DFT results

1. adsorbed CH3O layer on the Si-terminated (210) surface of HfSi (lattice constants b < c < a), 1.07 nm² cell: rev-vdW-DF2 (remark: the surface itself rearranges; lies above a mixture of thinner and denser layers in rev-vdW-DF2; may be far too high, as forms that rebuild the surface were set aside) eΦ at an adsorbate coverage of 13.1 per nm² 2.31 eV, mean Bader charge per adsorbate at 13.1 per nm² -0.79 e
2. Ni(111) slab with a HCOO adsorbate layer, 0.85 nm² cell: rev-vdW-DF2 (remark: a forced packing, past saturation) eΦ at an adsorbate coverage of 10.6 per nm² 6.80 eV, mean Bader charge per adsorbate at 10.6 per nm² -0.52 e
3. S-adsorbed Mo(110) (θ = 3.6 S/nm², initially adsorbate-free surface), 0.84 nm² cell: RPBE//r²SCAN+rVV10 (remark: r2SCAN+rVV10 missed its lab check on level shifts) vacuum level relative to the Fermi level 4.70 eV, shift in work function (ΔΦ) caused by the surface modification 0.32 eV
4. nickel monoaluminide (Pm-3m, no. 221), freestanding 1.21 nm thick membrane with (110) surface orientation, made, 6 atomic layers: PBEsol on rescaled r²SCAN geometries (remark: this method missed its lab check on elements' work functions) workfunction ϕ 4.85 eV
5. single In atom on freestanding pristine monolayer 1H-TaS2, where it lands, in a periodic sheet of 48 atoms: rev-vdW-DF2 work function on the side with the atom 5.40 eV
6. adsorbed NH on Si-terminated IrSi(011), with lattice axes ordered b < a < c, 1.57 nm² cell: rev-vdW-DF2 (remark: the surface itself rearranges; the thin slab's top layer has slid) eΦ at an adsorbate coverage of 13.3 per nm² 4.12 eV, mean Bader charge per adsorbate at 13.3 per nm² -1.13 e
7. elemental rhodium (Fm-3m, no. 225), freestanding 1.76 nm thick membrane with (111) surface orientation, made, 8 atomic layers, with 8 O atoms/nm² adsorbed in an ordered layer on the top face: DFT (r2SCAN) (remark: this method missed its lab check on elements' work functions; magnetic here, unlike the bulk, perhaps spuriously) average work function of the top and bottom surfaces 5.65 eV
8. Br-adsorbed Pt(111) (θ = 7.5 Br/nm², initially adsorbate-free surface), 0.80 nm² cell: rev-vdW-DF2//r²SCAN+rVV10 (remark: a rebuilt layer, which a real surface needn't reach; r2SCAN+rVV10 missed its lab check on level shifts; r2SCAN+rVV10's magnetism here may be an artefact) vacuum level relative to the Fermi level 5.52 eV, shift in work function (ΔΦ) caused by the surface modification -0.41 eV
9. adsorbed OH on the Al/Co-terminated (110) surface of CoAl, 0.91 nm² cell: rev-vdW-DF2 eΦ at an adsorbate coverage of 1.1 per nm² 4.49 eV, mean Bader charge per adsorbate at 1.1 per nm² -0.75 e, eΦ at an adsorbate coverage of 4.4 per nm² 3.26 eV, mean Bader charge per adsorbate at 4.4 per nm² -0.86 e
10. S-adsorbed Ru(0001) (θ = 5.3 S/nm², initially adsorbate-free surface), 0.76 nm² cell: rev-vdW-DF2//r²SCAN+rVV10 (remark: r2SCAN+rVV10 missed its lab check on level shifts) vacuum level relative to the Fermi level 5.49 eV, shift in work function (ΔΦ) caused by the surface modification 0.26 eV
11. an adlayer of Cp on Co/Si-terminated CoSi2(110), 1.62 nm² cell: rev-vdW-DF2 eΦ at an adsorbate coverage of 0.6 per nm² 4.61 eV, mean Bader charge per adsorbate at 0.6 per nm² -2.03 e, eΦ at an adsorbate coverage of 1.2 per nm² 4.23 eV, mean Bader charge per adsorbate at 1.2 per nm² -2.18 e, eΦ at an adsorbate coverage of 1.9 per nm² 3.78 eV, mean Bader charge per adsorbate at 1.9 per nm² -1.79 e
12. adsorbed NH on the Al/Rh-terminated (110) surface of RhAl, 1.01 nm² cell: rev-vdW-DF2 (remark: the surface itself rearranges) eΦ at an adsorbate coverage of 12.9 per nm² 3.38 eV, mean Bader charge per adsorbate at 12.9 per nm² -1.20 e
13. adsorbed NH on the Al/Ru-terminated (110) surface of RuAl, 1.01 nm² cell: rev-vdW-DF2 eΦ at an adsorbate coverage of 1.0 per nm² 4.70 eV, mean Bader charge per adsorbate at 1.0 per nm² -0.98 e, eΦ at an adsorbate coverage of 3.9 per nm² 4.12 eV, mean Bader charge per adsorbate at 3.9 per nm² -1.00 e, eΦ at an adsorbate coverage of 5.9 per nm² 3.74 eV, mean Bader charge per adsorbate at 5.9 per nm² -1.10 e
14. C/RuSi(110) with mixed Ru/Si termination (CsCl-type), 0.97 nm² cell: rev-vdW-DF2 (remark: the surface itself rearranges; at best metastable in rev-vdW-DF2) eΦ at an adsorbate coverage of 14.4 per nm² 4.94 eV, mean Bader charge per adsorbate at 14.4 per nm² -1.58 e
15. pseudomorphic Re film on Ag(110), 3 monolayers: r²SCAN+rVV10 vacuum level relative to the Fermi level 4.42 eV, d_min between first-ML atoms and substrate Ag 2.92 Å, mean Bader charge per first-layer atom 0.15 e, magnitude of the topmost atomic layer's Hirshfeld magnetic moment per atom (spin only) 0.00 μB, d-band center of the top layer relative to the Fermi level -0.97 eV
16. Ir(211) slab with a NO adsorbate layer, 1.09 nm² cell: rev-vdW-DF2 eΦ at an adsorbate coverage of 7.3 per nm² 5.47 eV, mean Bader charge per adsorbate at 7.3 per nm² -0.33 e, eΦ at an adsorbate coverage of 9.1 per nm² 5.72 eV, mean Bader charge per adsorbate at 9.1 per nm² -0.33 e, eΦ at an adsorbate coverage of 11.0 per nm² 5.75 eV, mean Bader charge per adsorbate at 11.0 per nm² -0.33 e
17. (100)-oriented gold with a clean surface, 1.34 nm² cell: rev-vdW-DF2//r²SCAN+rVV10 vacuum level relative to the Fermi level 5.31 eV
18. pseudomorphic Re film on Rh(111), 2 monolayers: r²SCAN+rVV10 (remark: the slab's magnetism may be an artefact) vacuum level relative to the Fermi level 5.26 eV, d_min between first-ML atoms and substrate Rh 2.69 Å, mean Bader charge per first-layer atom 0.24 e, magnitude of the topmost atomic layer's Hirshfeld magnetic moment per atom (spin only) 0.00 μB, d-band center of the top layer relative to the Fermi level -0.61 eV
19. adsorbed CH3 on the Al/Sc-terminated (111) surface of Al3Sc, 1.16 nm² cell: rev-vdW-DF2 (remark: at best metastable in rev-vdW-DF2; a forced packing, past saturation) eΦ at an adsorbate coverage of 11.2 per nm² 3.60 eV, mean Bader charge per adsorbate at 11.2 per nm² -0.73 e
20. an adlayer of SiH3 on Sc/Si-terminated ScSi(010) (axes c < a < b), 1.16 nm² cell: rev-vdW-DF2 eΦ at an adsorbate coverage of 6.0 per nm² 4.63 eV, mean Bader charge per adsorbate at 6.0 per nm² -0.42 e, eΦ at an adsorbate coverage of 6.9 per nm² 5.16 eV, mean Bader charge per adsorbate at 6.9 per nm² -0.49 e, eΦ at an adsorbate coverage of 7.7 per nm² 4.60 eV, mean Bader charge per adsorbate at 7.7 per nm² -0.41 e
21. N(CH3)2 adlayer on the Si/Ti-terminated C54-TiSi2(131) surface (a < b < c), 1.11 nm² cell: rev-vdW-DF2 eΦ at an adsorbate coverage of 3.6 per nm² 3.72 eV, mean Bader charge per adsorbate at 3.6 per nm² -0.53 e, eΦ at an adsorbate coverage of 4.5 per nm² 3.46 eV, mean Bader charge per adsorbate at 4.5 per nm² -0.59 e, eΦ at an adsorbate coverage of 5.4 per nm² 3.26 eV, mean Bader charge per adsorbate at 5.4 per nm² -0.62 e
22. ZrN (Fm-3m), free-standing 0.62 nm diameter [111] nanowire, 20 atoms per repeat, as Zr10N10: PBEsol on rescaled r²SCAN geometries (remark: this method missed its lab check on elements' work functions; counted from a Fermi level inside its gap) workfunction ϕ 3.15 eV
23. Cl-adsorbed Ag(111) (θ = 6.9 Cl/nm², initially adsorbate-free surface), 0.86 nm² cell: rev-vdW-DF2//r²SCAN+rVV10 (remark: r2SCAN+rVV10 missed its lab check on level shifts) vacuum level relative to the Fermi level 6.51 eV, shift in work function (ΔΦ) caused by the surface modification 1.77 eV
24. pseudomorphic Ag film on W(100), 1 monolayer: r²SCAN+rVV10 (remark: the slab's magnetism may be an artefact) vacuum level relative to the Fermi level 4.42 eV, d_min between first-ML atoms and substrate W 2.89 Å, mean Bader charge per first-layer atom -0.27 e, magnitude of the topmost atomic layer's Hirshfeld magnetic moment per atom (spin only) 0.03 μB, d-band center of the top layer relative to the Fermi level -4.36 eV